Calculated properties

YScGe2O7 (C2) was studied in HSE06 hybrid DFT, where its lattice constant a equals 6.794 Å, its lattice constant b equals 8.860 Å and its lattice constant c equals 4.896 Å.
Within PET-MAD-S 1.6 (machine-learned potential), the (110) surface of Pd8Au2Te (C2/m) (11.6 Å film) is found to have a surface energy of 1.5 J/m².
ordered Zr$_{0.75}$Ti$_{0.25}$Se$_{2}$ (R$\bar{3}$m) was studied in r2SCAN meta-GGA (remark: doubtful: it includes the strain energy of another functional's geometry), where its formation energy equals -1.5 eV per atom.
Within MACE-MPA-0 (machine-learned potential), the point defect Li$_{i}^{0}$ in CdHg$_{2}$Te$_{3}$ (P3m1) (36-atom supercell, referenced to the pure elements) is found to have a formation energy of -0.6 eV.
Mn substituting for Cr in CrIr5 (Cmmm) (1 in 6) was studied in DFT (PBEsol), where its density of states within about 0.4 eV of the Fermi level equals 0.857 states/eV per atom, its spin polarisation near the Fermi level equals 13.40 %, its net spin moment of the cell equals 5.61 μB and its largest spin moment on one atom equals 2.543 μB.
a (110)-oriented Ti$_{5}$Rh$_{4}$Pt surface (P4/mmm) (8.2 Å thick film) was studied in r2SCAN+SOC, where its density of states within about 0.2 eV of the Fermi level equals 1.003 states/eV per atom.
Within r2SCAN meta-GGA, the point defect Sc$_{Hf}$ in CaY$_{2}$HfAs$_{4}$ (P2/m) (1 in every 4 substituted) is found to have a lattice constant a of 6.993 Å, a lattice constant b of 4.054 Å, a lattice constant c of 7.068 Å, a mean distance from the doped site to its 6 nearest neighbours of 2.829 Å and a change in volume per atom of 0.594 %.
Within HSEsol, the point defect v$_{Ce}^{0}$ in CeNi$_{2}$P$_{2}$ (I4/mmm) (cell size N$_{atoms}$ = 25) (remark: doubtful: the average over energy may be far from the value at the Fermi level itself, and can even change the other way) is found to have a density of states within about 0.4 eV of the Fermi level of 0.390 states/eV per atom.
Within DFT-LDA, YAlN$_{2}$ (Pna2$_{1}$) is found to have an electron effective mass of 0.84 electron masses.
Within HISS, a (100)-oriented AgAl$_{3}$ surface (P4/nmm) (5.7 Å thick film) is found to have a work function of 4.2 eV.
CaAuZn$_{2}$Ga (Fmm2) was studied in vdW-DF3-opt1, where its volume equals 19 Å³ per atom.
Within DFT-LDA, a (11$\bar{2}$0)-oriented Rh$_{3}$Cu surface (R$\bar{3}$m) (6.7 Å thick film) is found to have a computed band gap of 0.0 eV.
Within DFT-LDA, the point defect S$_{P}$ in La$_{8}$As$_{3}$P$_{3}$N (R$\bar{3}$m) (1 in every 6 substituted) (remark: doubtful: it includes the strain energy of another functional's geometry) is found to have a substitution energy of -1.7 eV.
Within r2SCAN+SOC, a neutral Si-on-Mo antisite in VW2MoSi8 (P4/mmm) (48-atom cell) is found to have a density of states within about 0.4 eV of the Fermi level of 0.244 states/eV per atom.
a (110)-oriented TaNb$_{2}$W$_{3}$ surface (P4/mmm) (9.1 Å thick film) was studied in HSE06 hybrid DFT (remark: doubtful: it includes the strain energy of another functional's geometry), where its surface energy equals 3.1 J/m².
HfTiN2 (C2/m) was studied in r2SCAN meta-GGA, where its formation energy equals -2.0 eV per atom.
monoclinic Li3CeBi2 (C2/m, no. 12) was studied in DFT (PBEsol), where its magnetic moment equals 0.2 μB per atom.
The point defect Y$_{La}$ in LaRhSi$_{2}$ (C2/c) (1 in every 8 substituted) was studied in r2SCAN+SOC, where its density of states within about 0.4 eV of the Fermi level equals 0.496 states/eV per atom.
The point defect Sb$_{Sn}$ in SnGeSe$_{3}$ (P$\bar{3}$1m) (1 in every 6 substituted) was studied in MS-B86bl (remark: doubtful: it includes the strain energy of another functional's geometry), where its substitution energy equals 0.1 eV.
Mn$_{2}$Pt$_{9}$Pd (P4/mmm) was studied in r2SCAN meta-GGA, where its lattice constant a equals 3.915 Å and its lattice constant c equals 11.77 Å.
Na$_{2}$LaTcN$_{4}$ (C2) was studied in DFT (PBEsol), where its median energy of the optical transitions equals 4.197 eV.
The (11-20) surface of CoPt2Pd (R-3m) (5.4 Å film) was studied in DFT (PBEsol), where its magnetic moment equals 0.8 μB per atom.
Within HSE06 hybrid DFT, a (110)-oriented Ta$_{8}$Ag surface (I4/mmm) (13.6 Å thick film) is found to have a computed band gap of 0.0 eV.
H substituting for O (site 3 of 4) in CaAl2O4 (P21/m) (6.25% H) was studied in vdW-DF-cx, where its computed widest gap near the Fermi level equals 4.548 eV.